Calculated properties

β-Ga2O3 (C2/m) with Ce on 8.33% of the Ga sites (3.2×10²¹ cm⁻³), periodic array of neutral dopants, site beside 6 O, at the undoped r2SCAN lattice, no spin-orbit coupling
functional: r2SCAN
remark: the same calculation in HSE06 missed its lab check; dopant states pin the Fermi level, so the carrier count is an estimate
theoretical Δ(E<sub>C</sub> − E<sub>V</sub>) on doping for the host-like band edges: 0.357 eV

SiGe (F-43m) with Ga on 6.25% of the Ge sites (1.5×10²¹ cm⁻³), ordered alloy, periodic array of neutral dopants, at the undoped r2SCAN lattice, no spin-orbit coupling
functional: HSE06 on r2SCAN geometries
remark: this method missed its lab check
theoretical Δ(E<sub>C</sub> − E<sub>V</sub>) on doping for the host-like band edges: -0.096 eV

Ge-doped 4H-SiC (P6₃mc, 0.781% of Si sites substituted, 3.8×10²⁰ cm⁻³), periodically repeated neutral dopants, h site coordinated by 4 C, r2SCAN lattice constants of the pristine host, site symmetry 3m, no SOC
functional: TASK on r2SCAN geometries
remark: the same calculation in HSE06 missed its lab check; another form is close in energy, and other methods may prefer it
theoretical Δ(E<sub>C</sub> − E<sub>V</sub>) on doping for the host-like band edges: 0.003 eV

P63mc phase of ZnO incorporating 1.2×10²¹ Al atoms per cm³ in place of 2.78% of its Zn atoms, without spin-orbit coupling, periodic arrangement of neutral dopant atoms, undoped bulk r2SCAN cell dimensions
functional: HSE06 on r2SCAN geometries
remark: this method missed its lab check
theoretical Δ(E<sub>C</sub> − E<sub>V</sub>) on doping for the host-like band edges: -0.127 eV

zinc-blende SiC (3C, F-43m) containing 7.6×10²⁰ Ge atoms/cm³ in place of 1.56% of the Si atoms, without spin-orbit coupling, periodic arrangement of neutral dopant atoms, undoped bulk r2SCAN cell dimensions
functional: r2SCAN
remark: the same calculation in HSE06 missed its lab check
theoretical Δ(E<sub>C</sub> − E<sub>V</sub>) on doping for the host-like band edges: 0.004 eV

Sn-doped 4H-SiC (P6₃mc, 1.56% of C sites substituted, 7.6×10²⁰ cm⁻³), periodically repeated neutral dopants, h site coordinated by 4 Si, r2SCAN lattice constants of the pristine host, site symmetry 3m, no SOC
functional: LAK on r2SCAN geometries
remark: the same calculation in HSE06 missed its lab check; another form is close in energy, and other methods may prefer it; other states lie between the host-like edges
theoretical Δ(E<sub>C</sub> − E<sub>V</sub>) on doping for the host-like band edges: 0.086 eV

P63mc phase of ZnO incorporating 1.2×10²¹ Si atoms per cm³ in place of 2.78% of its Zn atoms, without spin-orbit coupling, periodic arrangement of neutral dopant atoms, undoped bulk r2SCAN cell dimensions
functional: LAK on r2SCAN geometries
remark: the same calculation in HSE06 missed its lab check
theoretical Δ(E<sub>C</sub> − E<sub>V</sub>) on doping for the host-like band edges: -0.096 eV

SnO<sub>2</sub>:Mo (P42/mnm, 3.12% of Sn sites, [Mo] = 8.6×10²⁰ cm⁻³), without spin-orbit coupling, periodic arrangement of neutral dopant atoms, undoped bulk r2SCAN cell dimensions
functional: LAK on r2SCAN geometries
remark: the same calculation in HSE06 missed its lab check; other states lie between the host-like edges
theoretical Δ(E<sub>C</sub> − E<sub>V</sub>) on doping for the host-like band edges: 0.103 eV